Calculated properties

Crystal & Space group & Theory & Result \\
\hline
RaAc$_{2}$Te$_{3}$S$_{3}$ & C2/m & r2SCAN+rVV10 & volume per atom 30 Å^3/atom \\
Cs$_{2}$TiS$_{3}$ & Cmcm & G0W0@r2SCAN & minimum direct G0W0 band gap (r2SCAN starting point) 2.68 eV; lowest direct bandgap relative to the fundamental bandgap (one-shot GW from r2SCAN) 0.00 eV \\
Ta3Al5C2 & P-3m1 & DFT-r2SCAN & α$_{sol}$ (flat surface) 27 %; localised surface plasmon Q factor (−ε$_{1}$/ε$_{2}$) for 532 nm light 0.56; reflectivity at 532 nm 73 %; T$_{vis}$ (daylight, 10 nm thick film) 8 % \\
NbIrSi & Pnma & DFT-r2SCAN & TD-DFT reflectivity R at λ = 58.4 nm 28.2 %; TD-DFT reflectivity R at λ = 30.4 nm 2.85 %; attenuation length at a wavelength of 58.4 nm from time-dependent DFT 8.3 nm; attenuation length at a wavelength of 30.4 nm from time-dependent DFT 8.9 nm \\